DFT results

[ωB97M-V//ωB97X-D3(BJ)] gas-phase dissociative electron attachment e⁻ + AlCl2(NMe3) → AlCl2⁻ + NMe3 (remark: not checked against measurements): thermochemical threshold energy at 0 K = -1.06 eV
[transition-state theory on HSE06-D3(BJ)//r²SCAN+rVV10] a-Ta₂O₅ slab with 4.7 surface OH per nm², reaction O-H* + Ru(tmm)(CO)3 → O-Ru(CO)3(tmm·H)* (Ru(tmm)(CO)3 = tricarbonyl(trimethylenemethane)ruthenium) at a full inhibitor layer of butanethiol (bound by BuSH + OH* → C4H9S* + H2O; 3.1 per nm²), less one molecule per cell,, cell footprint 1.27 nm², gas pressure set to 10 Pa (remark: not checked against measurements; an unconfirmed saddle; one patch of a glass that a learned potential made; the slab has a lower form; with estimated vibrations): Arrhenius activation energy of the reaction from the adsorbed state (250 °C) = 0.85 eV, log10 of the rate constant of the reaction from the adsorbed state in s⁻¹ (250 °C) = 4.2, log10 of the reverse rate constant in s⁻¹ (250 °C) = 6.0, log10 of the forward rate per site in s⁻¹, ignoring the reverse reaction (250 °C) = 0.3
[LDA] Ce-doped antipolar orthorhombic Pbca ZrO₂ with 6.25% of the cation sites occupied by Ce, on a (111) polar-phase template at -3% epitaxial strain, in its own energetically favored orientation, one Zr₃₀Ce₂O₆₄ quasirandom configuration (remark: not checked against measurements): shortest edge of the pseudocubic cell = 4.974 Å, middle edge of the pseudocubic cell = 5.002 Å, longest edge of the pseudocubic cell = 5.163 Å
[r²SCAN] self-trapped hole center in the peroxide configuration (q = +2) in a low-density (5.53 g/cm³) a-InGaZnO₄ model, on atoms within a few angstroms of one oxygen site at the valence band top, originally bonded to zinc at 1.89 and 1.91 Å and indium at 2.13 Å (remark: a learned potential made the glass; not checked against measurements, and a related check on crystals missed; one site in one model; the holes would rather be in the valence band): transition level below conduction band (+2/0) = 1.66 eV, transition level above valence band (+2/0) = -0.41 eV
[B2GP-PLYP-D3(BJ)//ωB97X-D3(BJ)] formation of rearranged O₂CH⁺ from Pd(O₂CH) by electron impact in the gas phase (other products: Pd + 2e⁻) (remark: not checked against measurements): thermochemical threshold energy at 0 K = 10.39 eV
[r²SCAN ΔSCF on r²SCAN+rVV10 geometries] α-cristobalite SiO2(101) with 4.9 Si-CH3 per nm², surface C atom (bonded to 3 H, and to C of the adsorbate; 0.5 Å above the adsorbate-free surface's top heavy atom) beside reacted CO (turned into C2H3O (with CH3 from the slab, on Si)), coverage 0.61 per nm² (remark: its lab check passed, but had no case like this; other products may be lower): core-level C 1s binding energy (from the vacuum level of the adsorbate-free surface, calibrated to one measured line) = 289.91 eV
[rev-vdW-DF2//r²SCAN+rVV10] bare Mo(110), reaction F* + BF2* → BF3 (ligand's removal by a reducing agent's fragment; following BF3 → BF2* + F*; the grafted B is bonded to two Mo of the surface), 1.12 nm² cell (remark: not checked against measurements): reaction energy (to the separated products) = 0.59 eV, reaction energy (to the adsorbed products, before desorption) = -0.05 eV, desorption energy of the gaseous product = 0.64 eV
[LC-ωPBE-D3(BJ)/SMD//B3LYP-D4] hydrolytic breaking of the Si-Si bond by aqueous acid (H₃O⁺) in silicon modeled as the cluster SiH(SiH₃)(OH)-SiH₃, associative attack at 1 molar etchant, with 3 more water molecules included explicitly (remark: this method missed its lab check; the change with temperature is unreliable; probably too high, as the hydronium must stay beside the bond): log10 of the Eyring rate per bond in s⁻¹ (80 °C, 1 mol/L of etchant) = -13.7, log10 of the Eyring rate per bond in s⁻¹ (160 °C, 1 mol/L of etchant) = -10.8
[LC-ωPBE-D3(BJ)/SMD//B3LYP-D4] the aqueous cleavage of the Ga-P bond of GaCl2(H2O)-PH2 (a cluster model of GaP) by HBr, 3 further explicit waters, etchant at 1 mol/L, its parts already together, a path on which the metal first binds the new group (remark: this method missed its lab check; includes the metal's uptake of water; the metal may hold too few waters): Gibbs energy of the reactant complex relative to the separated reactants (25 °C) = 9.0 kJ/mol, Gibbs energy of the first transition state relative to the separated reactants (H transfer, 25 °C) = 26.6 kJ/mol, Gibbs energy of the first intermediate relative to the separated reactants (with the bond whole and no new group other than water on the metal, 25 °C) = -8.1 kJ/mol, Gibbs energy of the second transition state relative to the separated reactants (Ga-Br forms, 25 °C) = 5.0 kJ/mol, Gibbs energy of the second intermediate relative to the separated reactants (with the bond whole and a new group other than water on the metal, 25 °C) = -18.1 kJ/mol, Gibbs energy of the product complex relative to the separated reactants (25 °C) = -33.5 kJ/mol
[r²SCAN] nickel monoaluminide (Pm-3m), Ru dopant on an Al site (remark: not checked against measurements): solution energy (against bulk Ru and bulk Al) = 2.23 eV
[r²SCAN] amorphous oxide with a metal composition of In:Ga:Zn = 3:1:1, O atom (bonded to 2 In, 1 Ga and 1 Zn; 3.07 Å from the defect) at an O vacancy (charge +2; the missing O was bonded to 3 In; nearest metals In at 2.2 Å, In at 2.2 Å, In at 2.7 Å, In at 3.4 Å and In at 3.6 Å) (remark: not checked against measurements; a learned potential made the glass; includes a lasting rearrangement of the glass; without the cell's charged background, about 0.2 eV higher per unit of positive charge; with the core hole its sign may differ): initial-state O 1s binding-energy shift (relative to its element's mean in the defect-free film) = 0.33 eV, initial-state O 1s binding-energy shift (relative to the same atom without the defect) = 0.31 eV
[rev-vdW-DF2] elementary step *Al(CH₃CH(CH₂)CH₃)(CH₃O) → *Al(CH₃CH(CH₂)CH₃) + *CH₃O on Al₃Ta(110) (Al termination): Al-O distance in the transition state (breaking bond) = 2.54 Å, magnitude of the transition state's imaginary frequency (rigid slab) = 122 cm-1, net Bader charge on the adsorbate in the transition state = -0.72 e, zero-point correction to the forward barrier = -0.01 eV
[r²SCAN+rVV10] vacuum-separated ZrO₂ (011) slab containing 8 cation planes and constructed from the non-centrosymmetric orthorhombic structure (space group Pca2_1), polar axis along c, 3 H₂O adsorbed on each surface and 1 H⁺ transferred from the positive to the negative surface per 38 Å² cell (remark: the same calculation in HSE06 missed its lab check; some molecules are loosely bound and turn easily; sensitive to the arrangement of H; the k-mesh can miss a band edge): ionisation energy (from the bulk band edge, polarization's positive face) = 6.49 eV, ionisation energy (from the bulk band edge, polarization's negative face) = 6.71 eV
[PBEsol on r²SCAN geometries] interstitially incorporated Al in amorphous Al₂O₃, total charge +1, EF halfway between the band edges, sample mean over cells with the metal at each cell's lowest-energy site (remark: not checked against measurements; a learned potential made the glass; this method may prefer other sites): solution energy (against bulk Al) = -0.44 eV, solution energy (against a free Al atom) = -4.25 eV
[r²SCAN-D4//ωB97X-D3(BJ)] gas-phase dissociation ZnEtBr → ZnBr + C2H5 (remark: not checked against measurements): bond dissociation energy at 0 K = 2.67 eV
[r²SCAN (VASP)] silicon (Fd-3m), substitutional In solute on the Si site at a coherent (111) twin boundary, q = 0, with its own carrier (heavy-doping limit), referenced to the same site in the bulk (remark: not checked against measurements): site energy (1.2 Å from the fault's middle, in hexagonal stacking) = -0.108 eV, site energy (2.0 Å from the fault's middle, in cubic stacking) = -0.076 eV, site energy (4.3 Å from the fault's middle, in cubic stacking) = -0.008 eV, site energy (5.1 Å from the fault's middle, in cubic stacking) = -0.008 eV, site energy (7.5 Å from the fault's middle, in cubic stacking) = 0.000 eV